With rev-vdW-DF2, we obtain for the band of the Si-O stretch of O bonded to Hf and Si (mixed with the Hf-O stretch of O bonded to Hf and Si; one mode per cell) at the reacting site before the step Hf-O-H* + SiH(NMe2)3 → Hf-O-SiH(NMe2)2* + HNMe2 (earlier: HfCl4 binds at O-H and loses Cl as HCl, then H2O replaces the grafted group's Cl with OH, releasing HCl (three times)) on α-cristobalite SiO2(101) with 4.9 single silanols per nm² (1.6 nm² cell) an avg. bond length (stretching bonds) of 1.621 angstrom.